BiSbSe2Te (No. 160), 2D sheet, 1L | r2SCAN+D3(BJ) | heat of formation: -0.21 eV/atom
η2-AlCu (No. 12), (100) facet, 5.9 Å thick film | GGA-PBEsol | E_surf: 1.63 J m-2
molybdenum niobium selenide (MoNbSe4) (No. 187), Fe replacing Mo (FeMo), substitution level 1/4 | rev-vdW-DF2 | density of states within about 0.4 eV of the Fermi energy: 0.551 states/eV per atom | electron spin polarization in an energy window around EF: 12.76 % | total spin moment ms of the cell: 1.419 μ_B | largest on-site spin moment: 1.416 μ_B
gadolinium monoxide (No. 216) | GGA-PBE (remark: not the ground state) | heat of formation: -2.70 eV/atom
Al5PAs3Sb (No. 160) | GGA-PBE (remark: doubtful: it includes the strain energy of another functional's geometry) | heat of formation: -0.43 eV/atom
Li-Mg compound Li5Mg (No. 189) | GGA-PBEsol | average volume per atom: 20.2 Å3/atom
CdHgSSe (No. 160), neutral Hg-on-Cd antisite (HgCd), 28-site supercell, all Δμ = 0 relative to the elemental phases | GGA-PBE | energy of formation: 0.89 eV
MgSn3PbSe3Te2 (No. 8) | GGA-PBE | heat of formation: -0.50 eV/atom
PdNb2SeS5, 2D sheet | GGA-PBEsol (remark: doubtful) | E_vac − EF: 5.45 eV
Sn2SiS4 (P21/c), Au substituting for Sn (3-fold site), 1 in 8 | LDA (remark: doubtful: it includes the strain energy of another functional's geometry) | energy of substitution: 2.63 eV
WSSe (No. 160), 2D sheet, 1L | PBE+rVV10L (remark: doubtful) | ionization potential (IP): 5.07 eV
LuScSi2O7 (C2) | SevenNet-l3i5 (machine-learned potential) | S-wave velocity of the polycrystalline material: 3.754 km s⁻¹ | Debye characteristic temperature from elastic data: 542.5 K
WMoS2Se2 (Pm), V substituting for Mo (site 2 of 2), 1 in 4 | PBE+D3(BJ) | lattice parameter a: 5.565 angstrom | lattice parameter b: 3.218 angstrom | lattice parameter c: 12.32 angstrom | average bond length at the dopant site (6 nearest neighbors): 2.414 angstrom | atomic volume change ΔΩ/Ω0: -1.037 %
CsScBr3 (Pm-3m) | GGA-PBEsol | lattice parameter a: 5.355 angstrom | volumetric mass density: 4.516 g/cm^3 | mean NN distance: 2.899 angstrom | average distance d_avg from Br to the 2 nearest atoms: 2.677 angstrom
rutile titania, (100) facet, 4.6 Å thick film | PW91 (remark: doubtful: it includes the strain energy of another functional's geometry) | E_surf: 0.59 J m-2 [measured: TiO2 (rutile, P42/mnm): mean surface energy = 2.2 J/m² (anhydrous surface)]
CsCl-type IrAl | r²SCAN | lattice parameter a: 2.993 angstrom [measured: a = 2.977 Å (B2)]